DFT results

Al₇Si₂P₇ (R3m) was studied in HISS, where its band gap calculated with HISS equals 1.56 eV and its offset of the lowest direct gap above the band gap calculated with HISS equals 0.00 eV.
Within r2SCAN+rVV10, the (101̄7) surface plane of Ba₂SbI (R3̄m) is found to have a surface energy of 0.4 J/m2.
Within r2SCAN, K2InGaSn4 (Cc) is found to have a B0 of 36 GPa.
Within r2SCAN+rVV10, NbO₂ (P2₁/c) is found to have a plasma frequency for light polarized along a of 2.14 eV, a plasma frequency for light polarized along b of 2.66 eV, a plasma energy along the c direction of 2.74 eV and a largest plasma energy ħω_p along any direction of 2.79 eV.
schiavinatoite (NbBO₄) (temperature: 300, grain: 20) was studied in Boltzmann equation in r2SCAN, where its directionally averaged lattice thermal conductivity κL at 300 K from the r2SCAN phonon BTE equals 38.47 W m-1 K-1, its r2SCAN BTE phonon thermal conductivity κph in the direction of poorest heat conduction at 300 K equals 34.59 W m-1 K-1, its ratio of maximum to minimum directional lattice thermal conductivity at 300 K from the Boltzmann transport equation with the r2SCAN functional equals 1.34, its average relative linewidth ⟨Γ/ω⟩ at 300 K from the r2SCAN phonon Boltzmann equation equals 0.65 %, its relative coherence contribution to the lattice thermal conductivity at 300 K (BTE, r2SCAN) equals 1.21 % and its average lattice thermal conductivity at 300 K for a grain size of 20 nm (r2SCAN) equals 9.8 W m-1 K-1.
Within r2SCAN+rVV10, CsDySb₂Te₅ (Pnma) is found to have a mass density of 5.94 g/cm³ and a decomposition energy (negative if stable) of 37 meV/atom.
Ti6PtPb (Pm-3) was studied in r2SCAN (remark: the magnetic order is undecided), where its magnetization M equals 0.0 μB per atom.
Within r2SCAN+U, NpWO6 (Pc) is found to have a volume of 15 Å^3/atom.
Rb3Ba2W2O8(AsO4) (P21/m) was studied in r2SCAN0, where its calculated bandgap equals 6.2 eV.
Within vdW-DF-cx, YGaH (Cmcm) is found to have a magnetization M of 0.0 μB per atom.
The (1 0 0) surface plane of WO₃ (Fd3̄m) was studied in r2SCAN, where its surface energy equals 0.6 J/m2.
MgGeTeO₆ (P4₂nm) was studied in r2SCAN, where its magnetization M equals 0.0 μB per atom.